According to r²SCAN, ScPtGa intermetallic (space group P6<sub>3</sub>/mmc) (on the lattice of TiPtGa) has an electronic density of states near the Fermi level (within about 0.2 eV) of 0.378 states/eV per atom.